Within DFT (PBEsol), L12 TiCo3 ((110) in-plane biaxial strain of -3%, no out-of-plane cell relaxation) is found to have an average DOS within approximately ±0.2 eV of the Fermi level of 1.244 states/eV per atom, an average electron speed at the Fermi level of 2.525 10⁵ m/s, a DOS spin polarization near EF of -8.08 %, a largest single-site spin moment (m_max) of 0.094 μ_B and a mean biaxial stress (tension positive) of -14.93 GPa.